Compound; Space group; Functional; Colour CIELAB (L*); Colour CIELAB (a*); Colour CIELAB (b*); Colour CIELAB (C*)
Mg5RuZn6; Cmmm; r2SCAN meta-GGA; 85; 2; 0.00; 2
NbPS; Immm; r2SCAN meta-GGA; 72; -1; -2; 2
Pd2PtTe6; C2/m; r2SCAN+rVV10; 79; 0.00; -1; 1
Ca3Pd2Au; Cmmm; r2SCAN meta-GGA; 85; 2; 13; 13
Tb2InGe2; P4/mbm; r2SCAN meta-GGA; 78; 5; -1; 5
Sr3Au4In2; C2/m; r2SCAN meta-GGA; 80; -3; 5; 6
Sc4Ru3Al; R-3m; r2SCAN meta-GGA; 73; 3; 3; 4
ScCoSi2; Immm; r2SCAN meta-GGA; 72; 1; -2; 2